Calculated properties

CdFr2H4 (I4/mmm) (+5.4% shear strain between [001] and [110]) was studied in HSE (remark: doubtful: two programs disagree under PBEsol), where its lowest optical phonon at the zone centre (negative if imaginary) equals -187.1 cm⁻¹.

Within PET-OMAD-S (machine-learned potential), ordered In0.8Ga0.2As0.6Sb0.4 (R3m) (+1.5% biaxial strain in the (11-20) plane) is found to have a lowest optical phonon at the zone centre (negative if imaginary) of 27.15 cm⁻¹.

Within HSE, NbNi5 (Cmmm) is found to have a lowest optical phonon at the zone centre (negative if imaginary) of 158.3 cm⁻¹.

Within GGA-PBEsol, MnPbSr2Te4 (P2/m) is found to have a lowest optical phonon at the zone centre (negative if imaginary) of 37.54 cm⁻¹.

Within r²SCAN, Ba2Ni2In (R-3m) is found to have a lowest optical phonon at the zone centre (negative if imaginary) of 33.78 cm⁻¹.

Within r²SCAN, Ag3Li (Pm-3m) (on the lattice of PtAg3) is found to have a lowest optical phonon at the zone centre (negative if imaginary) of 103.4 cm⁻¹.

Within PET-OMAD-S (machine-learned potential), BeHg3S4 (I-42m) (+1% biaxial strain in the (001) plane, other dimensions held) is found to have a lowest optical phonon at the zone centre (negative if imaginary) of 34.98 cm⁻¹.

Within GGA-PBEsol, wurtzite CdTe (P63mc) (+1% uniaxial strain along [0001], other dimensions held) is found to have a lowest optical phonon at the zone centre (negative if imaginary) of 27.69 cm⁻¹.